DFT results

monoclinic Mn5VO8 (space group #12) was studied in r2SCAN+U and HSE06 (remark: has imaginary modes), where its clamped-ion dielectric permittivity ε(∞) equals 4.65, its refr. index equals 2.16, its birefringence equals 0.033, its optical reflectivity at photon energies below Eg equals 0.134, its electronic polarizability equals 21.2 Å³ per formula unit and its maximum polar LO phonon wavenumber equals 867 cm^-1.